DFT results

[r2SCAN] CaTa4N3 (No. 166): volume = 13.4 Å³ per atom